Simulation summary

crystal	system	theory	remark	result
CNC(CH2)NC adsorbed on Ru(0001) precovered with 7.9 CH per nm²	1.02 nm² cell	optB88-vdW//rev-vdW-DF2	the same calculation in rev-vdW-DF2 missed its lab check on clean surfaces; the layer rearranges into a lower form than its reference; the layer has a lower arrangement that the search missed	formation energy (against CH4(g), NH3(g) and H2(g)) 5.93 eV; change in adsorption energy from the clean surface (positive if weaker) 0.56 eV
O-site F dopant in amorphous InGaZnO (In/Ga/Zn = 4/1/1)	on a threefold O site with In neighbors at 2.08, 2.12 and 2.13 Å in the pristine host, Fermi energy at the conduction band edge, with respect to ½F$_2$ and ½O$_2$	HISS	a learned potential made the glass; not checked against measurements; one site in one model; the ion has left its site, so it's more like an interstitial near a neutral vacancy; includes a lasting rearrangement of the glass	formation energy (charge -1) 0.08 eV
Mo(CO)₅ adsorbate on Mo(111)	-	r2SCAN+rVV10//rev-vdW-DF2	the same calculation in rev-vdW-DF2 missed its lab check; some starts fell apart, so it may be short-lived	formation energy (against Mo(s), CH4(g), H2O(g) and H2(g)) 6.05 eV
an interstitial O2 molecule in amorphous InGaZnO4	at a site beside a void where it rests at charge 0 as a triplet O2 molecule, with O bonded to no metal, and O bonded to no metal, Fermi level at the conduction band minimum, against O2 gas	DD-PBE0	a learned potential made the glass; not checked against measurements, and a related check on crystals missed; without dispersion; one site in one model; includes a lasting rearrangement of the glass	formation energy (charge -1) -0.56 eV; formation energy (charge -2) -1.35 eV
F on O's site in amorphous In-Ga-Zn oxide (In:Ga:Zn = 5:1:3)	mean over sites, Fermi level at the conduction band minimum, against ½F2 and ½O2	DD-PBE0	a learned potential made the glass; not checked against measurements; some sites trap no further electrons; some of its traps are shallow in r2SCAN, and may ionise in a larger cell	formation energy (charge -1) 0.58 eV
SiBr2I adsorbed on Si-terminated C54-TiSi2(111)	-	r2SCAN+rVV10//rev-vdW-DF2	the same calculation in rev-vdW-DF2 missed its lab check	formation energy (against HBr(g), SiH4(g), HI(g) and H2(g)) -3.39 eV
interstitial F in amorphous In-Ga-Zn-O with an In:Ga:Zn atomic ratio of 1:2:1	fluoride site at q = -1, F–Ga bond lengths 1.90 and 2.10 Å, Fermi level at the CBM, referenced to ½F$_2$	HSE06 (relaxed in HSE06)	a learned potential made the glass; not checked against measurements; one site in one model; includes a lasting rearrangement of the glass	formation energy (charge -1) -3.42 eV
atomic C adsorbed on Si-terminated CoSi2(111) precovered with 16.1 Si per nm²	1.12 nm² surface supercell	optB88-vdW//rev-vdW-DF2	the same calculation in rev-vdW-DF2 missed its lab check on clean surfaces; the surface itself rearranges	formation energy (against CH4(g) and H2(g)) 2.72 eV; change in adsorption energy from the clean surface (positive if weaker) -0.10 eV
RuCl(CO) adsorbed on Al-terminated RuAl(100) precovered with 5.6 C per nm²	1.07 nm² cell	optB88-vdW//rev-vdW-DF2	the same calculation in rev-vdW-DF2 missed its lab check on clean surfaces; the surface itself rearranges; the layer rearranges into a higher form than its reference, and a lower one may exist	formation energy (against Ru(s), CH4(g), H2O(g), HCl(g) and H2(g)) -0.05 eV; change in adsorption energy from the clean surface (positive if weaker) 0.02 eV
CCHCHC(C)O adsorbed on Rh(211)	-	rev-vdW-DF2	this method missed its lab check	formation energy (against CH4(g), H2O(g) and H2(g)) 4.90 eV
Ta(CH$_3$O)$_2$ adsorbed on the (110) facet of Al$_3$Ta with Al as the terminating layer	-	r2SCAN+rVV10//rev-vdW-DF2	the same calculation in rev-vdW-DF2 missed its lab check	formation energy (against Ta(s), CH4(g), H2O(g) and H2(g)) 0.60 eV
interstitial Cl in amorphous In-Ga-Zn-O with an In:Ga:Zn atomic ratio of 2:3:1	vs. ½Cl$_2$, Fermi level set to the CB edge, relaxed site structure for q = -1: twofold-coordinated chloride, r(Cl–Zn) = 2.39 Å and r(Cl–In) = 2.92 Å	HSE06 (relaxed in HSE06)	a learned potential made the glass; not checked against measurements; one site in one model	formation energy (charge -1) -1.25 eV